Calculations on Pca2₁ Hf$_{0.5}$Zr$_{0.5}$O$_2$ with 12.5% Ce on the cation sites (biaxially strained (+2%) (111) film, single Hf$_{14}$Zr$_{14}$Ce$_4$O$_{64}$ SQS, coherent polarization reversal by exchange of the polar and nonpolar spacer layers) with r²SCAN (remark: not checked against measurements) yield an energy of the switched state referenced to the as-built state, dopants staying on the same sites of 5.7 meV per formula unit and a c-axis spontaneous polarization, half the polarization change on switching of 41.0 μC/cm2.